Computed values

Q: What does HSE06 give for the (100) surface plane of Ba₂Bi₂Zn (Cmc2₁, no. 36) (9.7 Å thick film) (remark: doubtful: it includes the strain energy of another functional's geometry)?
A: The E_surf is 0.57 J/m2.

Q: What does PET-OMAD-S (machine-learned potential) give for the (112̄0) surface plane of AsAuLa (P3m1, no. 156) (11.0 Å thick film)?
A: The E_surf is 0.73 J/m2.

Task: estimate the PET-MAD-S 1.6+D3(BJ) (machine-learned potential) result for the (100) surface plane of CdFrP (P4/nmm, no. 129) (20.2 Å thick film).
Answer: E_surf 0.48 J/m2

Task: estimate the r2SCAN result for the (112̄0) surface plane of OSc₂Zr (P6₃/mmc, no. 194) (7.9 Å thick film).
Answer: E_surf 1.49 J/m2

Task: estimate the rMS-RPBEl result for the (110) surface plane of Pt₄V (I4/m, no. 87) (4.3 Å thick film) (remark: doubtful: it includes the strain energy of another functional's geometry).
Answer: E_surf 2.40 J/m2

Q: What does TM give for the (112̄0) surface plane of NaRhSe₂ (R3̄m, no. 166) (3.8 Å thick film) (remark: doubtful: it includes the strain energy of another functional's geometry)?
A: The E_surf is 0.81 J/m2.

Q: What does PBEsol give for the (010) surface of CaBi2O4 (C2/m) (8.8 Å film)?
A: The E_surf is 0.86 J/m2.

Task: estimate the r²SCAN+rVV10 result for the (11-20) surface of RbMgCrBr6 (P312) (6.6 Å film) (remark: doubtful: it includes the strain energy of another functional's geometry).
Answer: E_surf 0.26 J/m2

Task: estimate the HSE06 result for the (001) surface of Mg2YPd (Cmcm) (4.1 Å film) (remark: doubtful: it includes the strain energy of another functional's geometry).
Answer: E_surf 1.03 J/m2

Q: What does HISS give for the (0001) surface plane of Pd₃V (P6₃/mmc, no. 194) (4.4 Å thick film) (remark: doubtful: it includes the strain energy of another functional's geometry)?
A: The E_surf is 1.20 J/m2.

Task: estimate the MACE-MPA-0 (machine-learned potential) result for the (100) surface plane of Al₃Ga₂O₈ (C2/m, no. 12) (4.5 Å thick film).
Answer: E_surf 0.96 J/m2

Task: estimate the LDA result for the (100) surface plane of AuCuLa₂ (Pmn2₁, no. 31) (9.3 Å thick film) (remark: doubtful: it includes the strain energy of another functional's geometry).
Answer: E_surf 1.09 J/m2

Q: What does vdW-DF-cx give for the (001) surface plane of Cu₂PdPt₈ (C2/m, no. 12) (11.8 Å thick film) (remark: doubtful: it includes the strain energy of another functional's geometry)?
A: The E_surf is 2.51 J/m2.

Task: estimate the AM05 result for the (112̄0) surface plane of Al₃CuPt (P3m1, no. 156) (4.2 Å thick film) (remark: doubtful: it includes the strain energy of another functional's geometry).
Answer: E_surf 1.55 J/m2

Task: estimate the PBEsol result for the (101̄0) surface plane of Co₃Fe₂Ge (P3̄m1, no. 164) (3.4 Å thick film).
Answer: E_surf 2.47 J/m2

Task: estimate the r²SCAN+rVV10+SOC result for the (112̄0) surface plane of As₂K₂PbSn (P3m1, no. 156) (10.5 Å thick film) (remark: doubtful: it includes the strain energy of another functional's geometry).
Answer: E_surf 0.55 J/m2

Task: estimate the r2SCAN result for the (110) surface plane of InMgPt (F4̄3m, no. 216) (11.1 Å thick film).
Answer: E_surf 0.99 J/m2

Q: What does HSE06 give for the (112̄0) surface plane of BaGaIrO₆ (P312, no. 149) (10.4 Å thick film) (remark: doubtful: it includes the strain energy of another functional's geometry)?
A: The E_surf is 0.50 J/m2.

Q: What does MACE-MPA-0 (machine-learned potential) give for the (100) surface plane of PdSn₂SrZn (P4/nmm, no. 129) (6.8 Å thick film)?
A: The E_surf is 0.68 J/m2.

Q: What does HISS give for the (100) surface plane of TlSe-type GaInSe₂ (8.1 Å thick film) (remark: doubtful: it includes the strain energy of another functional's geometry)?
A: The E_surf is 0.09 J/m2.

Q: What does PET-OMat-S (machine-learned potential) give for the (101) surface plane of AlB₂Fe₂ (P4/mbm, no. 127) (8.8 Å thick film)?
A: The E_surf is 2.33 J/m2.

Q: What does PBEsol give for the (0001) surface plane of Fe₇Ni₂ (P3̄m1, no. 164) (7.3 Å thick film)?
A: The E_surf is 3.08 J/m2.

Q: What does PET-MAD-S 1.6 (machine-learned potential) give for the (100) surface plane of InIr₂Zr (I4/mmm, no. 139) (6.4 Å thick film)?
A: The E_surf is 1.96 J/m2.

Task: estimate the LDA result for the (001) surface of SC16 GaAs (Pa-3) (10.4 Å film) (remark: doubtful: it includes the strain energy of another functional's geometry).
Answer: E_surf 0.62 J/m2
Experiment gives GaAs (F-43m) a surface energy of 0.73 J/m² (single crystal, (110) face, indentation bend fracture).

Task: estimate the MACE-MPA-0 (machine-learned potential) result for the (100) surface plane of CoGe₃La (I4mm, no. 107) (6.5 Å thick film).
Answer: E_surf 1.02 J/m2

Q: What does PBEsol give for the (100) surface plane of As₄Hg₂SiSn (I4̄, no. 82) (9.0 Å thick film)?
A: The E_surf is 0.53 J/m2.

Task: estimate the HSE06 result for the (110) surface plane of BaSrTe₂ (P4/mmm, no. 123) (10.2 Å thick film).
Answer: E_surf 0.27 J/m2

Task: estimate the PBEsol result for the (010) surface plane of PtSr₂Zn (P2₁/m, no. 11) (6.6 Å thick film).
Answer: E_surf 0.72 J/m2

Q: What does vdW-DF2 give for the (100) surface plane of Mo₆TaTi₂ (C2/m, no. 12) (7.7 Å thick film) (remark: doubtful: it includes the strain energy of another functional's geometry)?
A: The E_surf is 2.33 J/m2.

Q: What does HSE06 give for the (101) surface plane of AgCu₃Pd₂ (P4/mmm, no. 123) (5.7 Å thick film) (remark: doubtful: it includes the strain energy of another functional's geometry)?
A: The E_surf is 1.40 J/m2.

Task: estimate the r2SCAN result for the (112̄0) surface plane of AsAuCa (P6₃mc, no. 186) (4.4 Å thick film) (remark: doubtful).
Answer: E_surf 0.87 J/m2

Task: estimate the PBEsol result for the (100) surface of Ag2InGaSe2Te2 (C2) (15.6 Å film).
Answer: E_surf 0.53 J/m2